{"compound": "stibnite antimony(III) sulfide", "system": "Ag dopant on a Sb site, Wyckoff position 4c, coordinated by 6 S at an average distance of 2.84 Å", "method": "DFT-HSE06", "nearest-neighbour distance dNN of Ag (neighbour: S), charge +2 [Å]": 2.39, "Ag displacement from the ideal lattice site, charge state +2 [Å]": 0.97, "nearest-neighbour distance dNN of Ag (neighbour: S), charge +1 [Å]": 2.48, "Ag displacement from the ideal lattice site, charge state +1 [Å]": 0.76, "nearest-neighbour distance dNN of Ag (neighbour: S), charge 0 [Å]": 2.61, "Ag displacement from the ideal lattice site, charge state 0 [Å]": 0.93}
{"compound": "1T-HfS2", "space_group": "P-3m1", "system": "Ag on Hf's site", "method": "DD-RSH-CAM", "nearest-neighbour distance dNN of Ag (neighbour: S), charge -2 [Å]": 2.57, "Ag displacement from the ideal lattice site, charge state -2 [Å]": 0.00, "nearest-neighbour distance dNN of Ag (neighbour: S), charge -3 [Å]": 2.72, "Ag displacement from the ideal lattice site, charge state -3 [Å]": 0.02}